Calculated properties

Chevrel-phase BaMo6S8 by DFT (r2SCAN) -> a-axis lattice constant 9.367 angstrom, unit cell dimension c 11.85 angstrom; vs experiment: a = 9.297, c = 11.773 Å (Chevrel phase, rhombohedral, 295 K, neutron powder diffraction)
SnPbZrTiO6 [Imm2] by DFT-PBEsol -> average electronic part of the relative permittivity 6.898, isotropically averaged refractive index n(λ → ∞) 2.626
Al4GeO8 [C2/m], (001)-oriented surface, 22.8 Å thick film by HSE06@PBE -> calculated energy band gap 3.99 eV
Ge4BiSb3Te10 [Pm] by DFT-PBE (remark: doubtful: the gap is so narrow that the bands may be inverted) -> direction-averaged hole mass m_h (harmonic mean) 0.243 m0
Ba4Ge2Se4Te3S [Pm] by DFT-PBEsol (remark: doubtful) -> electron effective mass m* 0.34 m0
CoAuAs2S2 [P21], (100)-oriented surface, 5.9 Å thick film by DFT-PBEsol (remark: doubtful: it includes the strain energy of another functional's geometry) -> γ_surf 0.84 J m-2
RbMnSb [P4/nmm], Zn substituting for Mn, under -1.5% of biaxial strain in the (001) plane (on the ordered crystal's own axes), 1 in 8 by DFT-PBEsol -> calculated widest gap in the density of states around E_F 0.331 eV, calculated HOMO-LUMO energy gap ΔE_HL 0.331 eV
AlGaPAs [I212121] by GFN1-xTB (tight binding) -> V/N 22.2 Å^3/atom
HfZrS2Se2 [P2/m] by PET-MAD-S 1.6+D3(BJ) (machine-learned potential) -> V/N 24.2 Å^3/atom
Ni4TiSi3 [R3] by SevenNet-0 (machine-learned potential) (remark: doubtful: it relaxed to a cell whose proportions differ from the given one's by over 8%) -> V/N 11.8 Å^3/atom
alpha-HgI2 [P42/nmc], sheet, 2 layers by PBE+D3(BJ) -> VBM depth below vacuum 5.97 eV
In2TeSe [R3m], 2D sheet, layer count 1 by PBE+D3(BJ) -> formation energy from the elements -0.28 eV per atom